First-principles data

compound & space group & case & theory & remark & result \\
\hline
cubic Sc$_2$Rh$_6$B & Fm$\bar{3}$m & neutral boron interstitial, 36-atom cell & BLYP & - & mean density of states in a window of roughly ±0.4 eV centred on E$_F$ 0.698 states/eV per atom \\
tetragonal MgCd$_2$ZnSe$_4$ & P$\bar{4}$2m & neutral zinc-on-cadmium antisite defect, 32-atom cell & HSE & - & calculated largest gap near E$_F$ 2.102 eV; calculated ε(lowest unoccupied) − ε(highest occupied) 2.102 eV \\
tetragonal Sr$_3$Ta$_2$O$_7$ & I4/mmm & neutral oxygen vacancy defect (site 3 of 3), 24-atom cell & r²SCAN & - & average outward relaxation of the first-neighbor shell around the defect -0.404 Å; largest displacement of a host atom 0.406 Å \\
monoclinic CaTaNb$_2$O$_8$ & Cm & - & MACE-MPA-0 (machine-learned potential) & - & bulk elastic modulus 128 GPa \\
cubic ScHfRuCo (110) surface & F$\bar{4}$3m & 4.4 Å film & r2SCAN+rVV10 & - & work function φ 4.01 eV \\
tetragonal Mg$_4$Ga$_2$N (110) surface & I4$_1$/amd & 7.5 Å film & LDA & doubtful & mean density of states in a window of roughly ±0.2 eV centred on E$_F$ 0.418 states/eV per atom \\
Zr2VFe3 & P63/mmc & (10-10) surface, 4.3 Å film & MACE-MPA-0 (machine-learned potential) & - & surface energy γ 2.19 J m⁻² \\
UBi & Fm-3m & - & PET-OMat-S (machine-learned potential) & - & bulk elastic modulus 53 GPa \\